Calculated properties

According to rev-vdW-DF2//r2SCAN+rVV10, bis(cyclopentadienyl)ruthenium adsorbed on a full inhibitor layer of trimethoxy(propyl)silane (bound by Si(nPr)(OMe)3 + H* → SiC5H13O2* + CH4O; 2.8 per nm²) on amorphous SiO2 surface bearing 4.1 OH groups per nm² (lateral cell area: 1.45 nm²) (remark: not checked against measurements; one patch of a glass that a learned potential made; the slab has a lower form) has a non-dissociative adsorption energy (negative if bound) of -0.48 eV.